Mn2Co3In (P-3m1)
functional: MACE-MPA-0 (machine-learned potential)
remark: without LO-TO splitting
maximum zone-center phonon frequency (no LO-TO splitting): 242 cm-1

HfScZn4 intermetallic (P63mc, hexagonal)
functional: PET-OMAD-S (machine-learned potential)
remark: without LO-TO splitting
maximum zone-center phonon frequency (no LO-TO splitting): 264 cm-1

strontium lithium antimonide SrLiSb (P63/mmc, hexagonal)
functional: GGA-PBEsol
remark: without LO-TO splitting
maximum zone-center phonon frequency (no LO-TO splitting): 372 cm-1

Ta3Co2Mo4 intermetallic (P-3m1, trigonal)
functional: MACE-MPA-0 (machine-learned potential)
remark: without LO-TO splitting
maximum zone-center phonon frequency (no LO-TO splitting): 176 cm-1

Zr5In2Cd intermetallic (I4/mmm, tetragonal)
functional: PET-OMat-S (machine-learned potential)
remark: without LO-TO splitting
maximum zone-center phonon frequency (no LO-TO splitting): 193 cm-1

beta-SbO2 (C2/c)
functional: GGA-PBEsol
remark: without LO-TO splitting
maximum zone-center phonon frequency (no LO-TO splitting): 769 cm-1

C8H10ClN3O (P-1), at 1.5 GPa
functional: rVV10
remark: without LO-TO splitting
maximum zone-center phonon frequency (no LO-TO splitting): 3429 cm-1

CsCl-type plutonium monosulphide
functional: SevenNet-0 (machine-learned potential)
remark: without LO-TO splitting
maximum zone-center phonon frequency (no LO-TO splitting): 155 cm-1

molybdenum tin platinum selenide MoSnPt3Se10 (P3m1, trigonal)
functional: GFN1-xTB (tight binding)
remark: without LO-TO splitting
maximum zone-center phonon frequency (no LO-TO splitting): 236 cm-1

magnesium titanium oxide Mg6TiO8 (Fm-3m, cubic), +1% uniaxial deformation along [001]
functional: CAM-B3LYP
remark: without LO-TO splitting
maximum zone-center phonon frequency (no LO-TO splitting): 701 cm-1

Ru8Ni intermetallic (I4/mmm, tetragonal)
functional: PET-OMat-S (machine-learned potential)
remark: without LO-TO splitting
maximum zone-center phonon frequency (no LO-TO splitting): 237 cm-1

Ta2NbVO10 (Cm)
functional: PET-OMat-S (machine-learned potential)
remark: without LO-TO splitting
maximum zone-center phonon frequency (no LO-TO splitting): 961 cm-1